MACE-MPA-0 (machine-learned potential) run on NiCoFe2 (P4/mmm), -4.5% biaxial strain parallel to (110) finished: mean atomic volume = 11.0 Å3/atom
DFT-r2SCAN run on Ga4InCuSe8 (P-42m) finished: heat of formation = -0.66 eV per atom
PET-OMat-S (machine-learned potential) run on CoCu6 (R-3) finished: heat of formation = 0.09 eV per atom
DFT-r2SCAN run on ordered ZrAuAl0.25Ga0.75 (P-43m), uniaxial [001] strain of +3% finished: median optical transition energy = 2.632 eV, total energy per atom referenced to zero strain = 5.945 meV atom⁻¹, σ (uniaxial, tension positive) = 3.114 GPa
DFT-HSE06 run on NiLaO3 (P4/mbm) finished: magnetic moment per atom = 0.20 Bohr magnetons per atom
MACE-MPA-0 (machine-learned potential) run on Al5Co2Ti (P2/m) finished: lowest optical phonon frequency at Γ (imaginary shown as negative) = -90.66 1/cm
DFT-r2SCAN run on Al2CoIr2MoTi2 (P-4m2) (remark: doubtful) finished: vt (polycrystal) = 3.067 km s⁻¹, Debye temperature from elastic constants = 421.9 K
WC run on PdPt2Co (P4/mmm), uudd state finished: maximum spin magnetic moment on a single atom = 1.922 Bohr magnetons
DFT-r2SCAN run on tialite (TiAl2O5) finished: me* = 2.55 mₑ
TPSS run on Ca2HfNb3Ir4 (C222) (remark: doubtful: it includes the strain energy of another functional's geometry) finished: heat of formation = -0.42 eV per atom
PET-OMat-S (machine-learned potential) run on Cr8Nb (I4/mmm) finished: lowest optical phonon frequency at Γ (imaginary shown as negative) = 150.9 1/cm
DFT-HSE06 run on CoUSb2 (P4/nmm) (remark: not the ground state; doubtful) finished: mean atomic volume = 21.9 Å3/atom
r2SCAN0 run on Sn2PbMgSe4 (P2/m), shear strain of +3.6% between the [100] and [010] directions finished: computed minimum direct band gap = 0.312 eV
DFT-HSE06 run on ZrSn2S4Te2 (P-3m1), pressurized to 8 GPa finished: computed energy gap = 0.00 eV
DFT-PBEsol run on Ru2TaMg (P4/mmm) finished: Debye temperature from elastic constants = 389.5 K
DD-r2SCANH run on ordered SrIn1.5Ga0.5O4 (R-3m) finished: computed minimum direct band gap = 4.408 eV
r2SCANh run on InAuS2 (P42/m), under biaxial strain of +1% in the (001) plane, other dimensions fixed finished: computed energy gap = 3.68 eV
DFT-PBEsol run on CuNi2Co7 (P3m1), pressurized to 12 GPa finished: density of electronic states g(E) within roughly 0.2 eV on either side of the Fermi level = 0.845 states/eV per atom, degree of spin polarisation around EF = -61.78 %, maximum spin magnetic moment on a single atom = 1.549 Bohr magnetons
DFT-HSE06 run on CuTe (P4/nmm) finished: density of electronic states g(E) within roughly 0.2 eV on either side of the Fermi level = 0.454 states/eV per atom, average band velocity magnitude at EF = 6.846 10⁵ m/s
HSE12s run on ordered Ba0.75Ca0.25Te0.5Se0.5 (Cmmm) finished: computed energy gap = 2.38 eV
DFT-PBEsol run on half-Heusler HfNiSn (F-43m) (remark: without LO-TO splitting) finished: highest-frequency Γ mode without LO–TO splitting = 230 1/cm
evGW0@PBEsol run on Ge2SiN4 (I-42d), under uniaxial strain of +2% in the [001] direction, other dimensions fixed finished: computed minimum direct band gap = 4.426 eV, median optical transition energy = 10.69 eV
DFT (LDA) run on Ba3ZnTaNbO9 (P3m1) (remark: doubtful: it includes the strain energy of another functional's geometry) finished: heat of formation = -3.25 eV per atom
DFT (LDA) run on NiCoPtSi6 (Imm2) finished: density of electronic states g(E) within roughly 0.2 eV on either side of the Fermi level = 0.157 states/eV per atom